intermetallic HfTa₆Mo₂ (C2/m, no. 12) was studied in PBEsol, where its Debye temperature ΘD from the average sound velocity equals 278.8 K.
A (111) surface slab of intermetallic EuPd₃ (approx. thickness 7 Å, Y instead of the outermost Eu) was studied in HSE06, where its calculated E_gap equals 0.0 eV.
Within r2SCAN, the (101̄0) face of intermetallic Rh₅Co (P3̄m1, no. 164) (slab thickness = 6.9 Å) (remark: doubtful) is found to have a surface formation energy of 2.4 J/m².
The (001) surface of Ni4InSn6 (I-42m) (4.7 Å film) was studied in r2SCAN, where its nearest-neighbor distance averaged over all atoms equals 2.630 angstrom, its slab thickness d between the centres of the outermost atoms equals 4.097 angstrom and its minimum nearest-neighbour distance equals 2.563 angstrom.
A (001) film of ScPdIn2 (about 11 Å thick (on the ordered crystal's own axes), with Sn for the outermost In) was studied in BEEF-vdW, where its density of states within about 0.2 eV of the Fermi energy equals 0.832 states/eV per atom.
Within HSE06, intermetallic ScNiGa₂ (Cmcm, no. 63) is found to have a calculated E_gap of 0.0 eV.
The (010) face of Al₃Ga₂As₄Sb (Imm2, no. 44) (slab thickness = 4.1 Å) was studied in HISS (remark: doubtful: it includes the strain energy of another functional's geometry), where its surface formation energy equals 0.6 J/m².
A (001) surface slab of TiPSe (≈12-Å-thick layer, indices in the ordered crystal's lattice basis) was studied in SOGGA, where its density of states within about 0.2 eV of the Fermi energy equals 0.455 states/eV per atom.